{"compound": "CrNa2SbTe4", "space_group": "P2/m", "method": "r2SCAN+rVV10 shifted to the HSE06 gap", "calculated offset of the absorption onset above the band gap [eV]": 0.34, "direct absorption edge (α = 10 μm⁻¹) [eV]": 1.76, "optical absorption coefficient for vertical transitions at a wavelength of 589 nm [per μm]": 34, "ideal solar cell efficiency for a 0.5 μm thick absorber with direct absorption only [%]": 3.6}
{"compound": "C9H5NO3", "space_group": "Pbcn", "method": "r2SCAN+rVV10 shifted to the HSE06 gap", "calculated offset of the absorption onset above the band gap [eV]": 0.12, "direct absorption edge (α = 10 μm⁻¹) [eV]": 3.60, "optical absorption coefficient for vertical transitions at a wavelength of 589 nm [per μm]": 0.00, "ideal solar cell efficiency for a 0.5 μm thick absorber with direct absorption only [%]": 4.6}
{"compound": "CuAu3Te2", "space_group": "R-3m", "method": "r2SCAN+rVV10 shifted to the HSE06 gap", "calculated offset of the absorption onset above the band gap [eV]": 0.28, "direct absorption edge (α = 10 μm⁻¹) [eV]": 1.90, "optical absorption coefficient for vertical transitions at a wavelength of 589 nm [per μm]": 12, "ideal solar cell efficiency for a 0.5 μm thick absorber with direct absorption only [%]": 22.5}
{"compound": "F8K2NpTl", "space_group": "I-4m2", "method": "r2SCAN shifted to the HSE06 gap", "calculated offset of the absorption onset above the band gap [eV]": 0.05, "direct absorption edge (α = 10 μm⁻¹) [eV]": 2.49, "optical absorption coefficient for vertical transitions at a wavelength of 589 nm [per μm]": 7.1, "ideal solar cell efficiency for a 0.5 μm thick absorber with direct absorption only [%]": 21.2}
{"compound": "SrWON2", "space_group": "Pca21", "method": "r2SCAN shifted to the HSE06 gap", "calculated offset of the absorption onset above the band gap [eV]": 0.30, "direct absorption edge (α = 10 μm⁻¹) [eV]": 2.42, "optical absorption coefficient for vertical transitions at a wavelength of 589 nm [per μm]": 0.32, "ideal solar cell efficiency for a 0.5 μm thick absorber with direct absorption only [%]": 16.3}
{"compound": "GaI7Te", "space_group": "Pc", "method": "r2SCAN+rVV10 shifted to the HSE06 gap", "calculated offset of the absorption onset above the band gap [eV]": 0.13, "direct absorption edge (α = 10 μm⁻¹) [eV]": 2.73, "optical absorption coefficient for vertical transitions at a wavelength of 589 nm [per μm]": 0.00, "ideal solar cell efficiency for a 0.5 μm thick absorber with direct absorption only [%]": 10.6}
{"compound": "As2MgZn2", "space_group": "P-3m1", "method": "r2SCAN shifted to the HSE06 gap", "calculated offset of the absorption onset above the band gap [eV]": 1.14, "direct absorption edge (α = 10 μm⁻¹) [eV]": 2.33, "optical absorption coefficient for vertical transitions at a wavelength of 589 nm [per μm]": 2.6, "ideal solar cell efficiency for a 0.5 μm thick absorber with direct absorption only [%]": 6.8}
{"compound": "AgCl2SSb", "space_group": "Cmcm", "method": "r2SCAN+rVV10 shifted to the HSE06 gap", "calculated offset of the absorption onset above the band gap [eV]": 0.64, "direct absorption edge (α = 10 μm⁻¹) [eV]": 3.08, "optical absorption coefficient for vertical transitions at a wavelength of 589 nm [per μm]": 0.41, "ideal solar cell efficiency for a 0.5 μm thick absorber with direct absorption only [%]": 13.4}